DFT results

Task: estimate the PBE+D3(BJ) result for a sheet of BiSbSeTe2 [R3m] (1 layer).
Answer: mean nearest-neighbour (NN) spacing 3.010 Å, vertical distance between the top and bottom atoms 7.181 Å and lattice parameter along the a axis 4.218 Å

Task: estimate the PBE+D3(BJ) result for a freestanding sheet of BiSb3Se2Te4 [Cm, monoclinic] (number of layers: 3).
Answer: mean nearest-neighbour (NN) spacing 2.985 Å, vertical distance between the top and bottom atoms 26.83 Å and mean interlayer spacing ⟨d⟩ 9.860 Å

Q: What does PBE give for the (100) facet of rutile GeO2 (6.7 Å thin film)?
A: The mean nearest-neighbour (NN) spacing is 1.866 Å, the film thickness (nucleus to nucleus) is 6.432 Å and the smallest interatomic separation is 1.838 Å.

Task: estimate the PBE result for the (11-20) facet of ordered In0.25Al0.75P [P3m1, trigonal] (7.9 Å thin film).
Answer: mean nearest-neighbour (NN) spacing 2.368 Å, film thickness (nucleus to nucleus) 6.771 Å and smallest interatomic separation 2.313 Å

Task: estimate the PBE result for the (100) facet of FeCoPd [I4mm, tetragonal] (4.3 Å thin film).
Answer: mean nearest-neighbour (NN) spacing 2.416 Å, film thickness (nucleus to nucleus) 3.407 Å and smallest interatomic separation 2.270 Å

Q: What does PBEsol give for a freestanding sheet of ordered Mo0.75W0.25Te2?
A: The mean nearest-neighbour (NN) spacing is 2.729 Å, the vertical distance between the top and bottom atoms is 4.163 Å, the lattice parameter along the a axis is 6.842 Å, the unit cell dimension b is 12.54 Å, the mean Mo–neighbor distance (8 nearest neighbors) is 2.773 Å and the mean W–neighbor distance (8 nearest neighbors) is 2.774 Å.

Q: What does PBEsol give for the (001) facet of ordered In0.75Ga0.25Bi [I-42m, tetragonal] (4.9 Å thin film)?
A: The mean nearest-neighbour (NN) spacing is 2.976 Å, the film thickness (nucleus to nucleus) is 3.647 Å and the smallest interatomic separation is 2.929 Å.

Q: What does PBE+D3(BJ) give for a freestanding sheet of MgSn3O4 [Cm, monoclinic] (number of layers: 2)?
A: The mean nearest-neighbour (NN) spacing is 2.105 Å, the vertical distance between the top and bottom atoms is 19.76 Å and the mean interlayer spacing ⟨d⟩ is 11.45 Å.